Computed values

PET-OMat-S (machine-learned potential) run on CdSnS2 (C2/m), keeping the PbSnS2 lattice (remark: without LO-TO splitting) finished: top optical phonon = 208 cm-1